First-principles data

r²SCAN+U predicts that monoclinic VTiCa2O6 in P2_1/m, no. 11 has a largest sphere-integrated spin magnetic moment of 0.76 μB, an avg. spin splitting (VBM − 1 eV to VBM) of 0.004 eV, a mean spin-splitting energy over the first 1 eV of the unoccupied bands of 0.005 eV and an energy difference E_non-AM − EAM between the most stable non-altermagnetic and altermagnetic orders of -0.1 meV per magnetic atom.
r²SCAN+rVV10 gives monoclinic V2Rb5S6 in C2/c, no. 15 a largest sphere-integrated spin magnetic moment of 1.18 μB, an avg. spin splitting (VBM − 1 eV to VBM) of 0.007 eV, a mean spin-splitting energy over the first 1 eV of the unoccupied bands of 0.012 eV and an energy difference E_non-AM − EAM between the most stable non-altermagnetic and altermagnetic orders of -0.2 meV per magnetic atom.
r²SCAN+rVV10 predicts that monoclinic UAg2Sr2Se5 in C2/m, no. 12 has a largest sphere-integrated spin magnetic moment of 2.04 μB.
r²SCAN+U predicts that ZnCoO3 in P-1 has a largest sphere-integrated spin magnetic moment of 0.92 μB.
r²SCAN+U gives orthorhombic MnSe2O5 in Pbcn, no. 60 a largest sphere-integrated spin magnetic moment of 4.27 μB, an avg. spin splitting (VBM − 1 eV to VBM) of 0.058 eV, a mean spin-splitting energy over the first 1 eV of the unoccupied bands of 0.039 eV and an energy difference E_non-AM − EAM between the most stable non-altermagnetic and altermagnetic orders of 0.5 meV per magnetic atom.
DFT (r2SCAN) gives tetragonal Ru18Fe2Ti9B8 in P4/mbm, no. 127 a largest sphere-integrated spin magnetic moment of 3.14 μB.
DFT (r2SCAN) gives tetragonal In3ZrY2 in P4/mmm, no. 123 a largest sphere-integrated spin magnetic moment of 0.28 μB.
DFT (r2SCAN) gives SrIrO4 in Cmc21 a largest sphere-integrated spin magnetic moment of 0.91 μB and an energy difference E_non-AM − EAM between the most stable non-altermagnetic and altermagnetic orders of -25 meV per magnetic atom.
DFT (r2SCAN) predicts that YRuF6 in C2/m has a largest sphere-integrated spin magnetic moment of 0.64 μB.
DFT (r2SCAN) predicts that tetragonal GaMn5V4 in P4/mmm, no. 123 has a largest sphere-integrated spin magnetic moment of 3.16 μB.
DFT (r2SCAN) predicts that cubic AlRuCoCr in F-43m, no. 216 has a largest sphere-integrated spin magnetic moment of 2.04 μB.
r²SCAN+U+rVV10 predicts that monoclinic VAl2Br8 in C2/c, no. 15 has a largest sphere-integrated spin magnetic moment of 2.59 μB.